Lu4Zr3O12 (space group P-1) by DFT (r2SCAN) => net spin moment 0.00 μ_B/atom
trigonal K2Ba3F8 (space group P-3m1, No. 164) by r2SCAN+rVV10 => calculated band gap 6.14 eV
Y7Sc4AlN12 (space group Cm) by r2SCANh => crystal density 5.23 g cm⁻³, E_hull (compound itself excluded from the hull) 140 meV/atom
tetragonal NaCo2ThN2 (space group P-4m2, No. 115) by DFT (r2SCAN) => net spin moment 0.00 μ_B/atom
TeSe3O (space group P1) by hybrid DFT (HSE06) => calculated band gap 1.85 eV
monoclinic ordered Cs1.5Rb1.5Sr2NbO6 (space group C2/m, No. 12) by r2SCAN+rVV10 => bulk modulus B0 77 GPa
CeTi4C2O4 (space group P2/m) by DFT (r2SCAN) => cell volume per atom 11.8 Å^3/atom
trigonal Ti3Te2O12 (space group P312, No. 149) by DFT (r2SCAN) => shear modulus of elasticity 68 GPa, Young's modulus (Y) 174 GPa
LiGdHg4Cd6Te6Se6 (space group P1) by r2SCAN+rVV10 (remark: the magnetic order is undecided) => maximum local moment m_max 7.02 μ_B, volume magnetization μ0M 0.11 T, energy change from FM to the most stable non-FM ordering -1 meV per magnetic atom
LiGaS2 (space group I-42d) by DD-RSH-CAM with spin-orbit coupling => calculated energy by which the lowest direct gap exceeds the band gap with the DD-RSH-CAM functional 0.00 eV
Ba16AgHf3O24 (space group P-1), (01-1) surface by DFT (r2SCAN) => surface energy per unit area 0.68 J m-2
orthorhombic TlCu5S3 (space group Cmcm, No. 63) by hybrid DFT (HSE06) => calculated band gap 0.53 eV